First-principles data

scalar-relativistic r2SCAN run on magnesium–iodine neutral-atom pair in isolation, lowest electronic state found, spin-unrestricted finished: 2M_S at R = 0.5 Å = 3, 2M_S at R = 0.6 Å = 1, 2M_S at R = 0.7 Å = 1, 2M_S at R = 0.8 Å = 1, 2M_S at R = 0.9 Å = 1, 2M_S at R = 1 Å = 1
scalar-relativistic r2SCAN run on chlorine–selenium neutral-atom pair in isolation, lowest electronic state found, spin-unrestricted finished: 2M_S at R = 0.5 Å = 5, 2M_S at R = 0.6 Å = 3, 2M_S at R = 0.7 Å = 3, 2M_S at R = 0.8 Å = 3, 2M_S at R = 0.9 Å = 1, 2M_S at R = 1 Å = 1
scalar-relativistic CCSD(T) run on an isolated pair of neutral Ar and Sr atoms, lowest electronic state found, spin-unrestricted (remark: less sure, as one determinant describes the pair poorly; unlike r2SCAN's) finished: 2M_S at R = 1.1 Å = 2
scalar-relativistic MP2 run on vanadium–cobalt neutral-atom pair in isolation, lowest electronic state found, spin-unrestricted (remark: unlike r2SCAN's) finished: 2M_S at R = 1.5 Å = 0.00, 2M_S at R = 1.8 Å = 0.00
scalar-relativistic PBE0 run on neon–hafnium neutral-atom pair in isolation, lowest electronic state found, spin-unrestricted (remark: unlike r2SCAN's) finished: 2M_S at R = 0.9 Å = 2, 2M_S at R = 1 Å = 2, 2M_S at R = 1.1 Å = 2, 2M_S at R = 1.2 Å = 2, 2M_S at R = 1.3 Å = 2, 2M_S at R = 1.4 Å = 2
scalar-relativistic CCSD(T) run on an isolated pair of neutral Cs and La atoms, lowest electronic state found, spin-unrestricted (remark: unlike r2SCAN's) finished: 2M_S at R = 3 Å = 2
scalar-relativistic r2SCAN run on vanadium–iron neutral-atom pair in isolation, lowest electronic state found, spin-unrestricted (remark: spin-contaminated, so the true ground state's may differ) finished: 2M_S at R = 1.5 Å = 1, 2M_S at R = 1.6 Å = 1
scalar-relativistic MP2 run on an isolated pair of neutral Ag and Hf atoms, lowest electronic state found, spin-unrestricted (remark: unlike r2SCAN's) finished: 2M_S at R = 1.8 Å = 1, 2M_S at R = 2 Å = 1, 2M_S at R = 2.2 Å = 1
scalar-relativistic CCSD(T) run on an isolated pair of neutral S and Ca atoms, lowest electronic state found, spin-unrestricted (remark: less sure, as one determinant describes the pair poorly; unlike r2SCAN's) finished: 2M_S at R = 1.3 Å = 0.00
scalar-relativistic MP2 run on cobalt–zinc neutral-atom pair in isolation, lowest electronic state found, spin-unrestricted (remark: unlike r2SCAN's) finished: 2M_S at R = 0.8 Å = 5
scalar-relativistic CCSD(T) run on hydrogen–tantalum neutral-atom pair in isolation, lowest electronic state found, spin-unrestricted (remark: unlike r2SCAN's) finished: 2M_S at R = 0.5 Å = 2, 2M_S at R = 0.9 Å = 2, 2M_S at R = 1 Å = 2, 2M_S at R = 1.1 Å = 2, 2M_S at R = 1.2 Å = 2, 2M_S at R = 1.3 Å = 2
scalar-relativistic PBE0 run on an isolated pair of neutral Ne and Na atoms, lowest electronic state found, spin-unrestricted (remark: unlike r2SCAN's) finished: 2M_S at R = 0.5 Å = 1
scalar-relativistic r2SCAN run on an isolated pair of neutral Ta and Bi atoms, lowest electronic state found, spin-unrestricted finished: 2M_S at R = 2 Å = 2, 2M_S at R = 2.2 Å = 2, 2M_S at R = 2.4 Å = 2
scalar-relativistic CCSD(T) run on rubidium–lutetium neutral-atom pair in isolation, lowest electronic state found, spin-unrestricted (remark: unlike r2SCAN's) finished: 2M_S at R = 0.5 Å = 0.00, 2M_S at R = 1.2 Å = 2, 2M_S at R = 1.3 Å = 2, 2M_S at R = 1.4 Å = 2, 2M_S at R = 1.5 Å = 2
scalar-relativistic Hartree-Fock run on zirconium–cadmium neutral-atom pair in isolation, lowest electronic state found, spin-unrestricted (remark: unlike r2SCAN's) finished: 2M_S at R = 0.4 Å = 4, 2M_S at R = 0.45 Å = 4
scalar-relativistic r2SCAN run on an isolated pair of neutral O and Sn atoms, lowest electronic state found, spin-unrestricted finished: 2M_S at R = 0.5 Å = 2, 2M_S at R = 0.6 Å = 2, 2M_S at R = 0.7 Å = 2, 2M_S at R = 0.8 Å = 2, 2M_S at R = 0.9 Å = 2, 2M_S at R = 1 Å = 2